Zn₃CoN [P4/mmm, No. 123] by PBEsol → average volume per atom 12 Å3/atom
Y5SbAs4 [Immm] by SevenNet-0 (machine-learned potential) → average volume per atom 26 Å3/atom
SnHg₂TeSSe [P2₁, No. 4] by PET-MAD-S 1.6 (machine-learned potential) → average volume per atom 32 Å3/atom
CoNi₂Ga₃ [P4/mmm, No. 123], at 4 GPa by OFR2 → average volume per atom 11 Å3/atom
BeZnTe₂ [R3m, No. 160], +1.2% biaxial strain in the (0001) plane by MACE-MPA-0 (machine-learned potential) → average volume per atom 27 Å3/atom
MgNbGa₂ [P4/mmm, No. 123] by HSE06 → average volume per atom 16 Å3/atom
TaVB₄ [P6/mmm, No. 191], 2 + 2 superlattice by PBEsol → average volume per atom 8 Å3/atom
B₂NP [P4̄m2, No. 115] by PBEsol → average volume per atom 9 Å3/atom
TlGaSSe [C2/m, No. 12], -1.5% uniaxial strain along [100] by r2SCAN+rVV10 → average volume per atom 25 Å3/atom
SrThBr₆ [R3̄, No. 148], -2% biaxial strain in the (0001) plane by PET-OMat-S+D3(BJ) (machine-learned potential) → average volume per atom 36 Å3/atom
AgCu₃ [Pmmm, No. 47] by PET-OMat-S (machine-learned potential) → average volume per atom 13 Å3/atom
TaVAu6 [Cmmm] by HSEsol → average volume per atom 17 Å3/atom